First-principles data

Calculations on cubic MgZrZn2(110) surface (No. 225) (20.7 Å film) with AM05 yield a density of states within about 0.2 eV of the Fermi level of 0.420 states/eV per atom.

Calculations on orthorhombic PtPd5GeSi2(010) surface (No. 38) (11.2 Å film) with r2SCAN+SOC yield a density of states within about 0.2 eV of the Fermi level of 0.255 states/eV per atom.

Calculations on Hf replacing Zr (site 1 of 3) in rhombohedral Zr6NbC7 (No. 166) (1 in 18) with r2SCAN yield a density of states within about 0.4 eV of the Fermi level of 0.195 states/eV per atom.

Calculations on Ta replacing Ir in Cu3Au-type NbIr3 (1 in 24) with PBEsol yield a density of states within about 0.4 eV of the Fermi level of 0.470 states/eV per atom.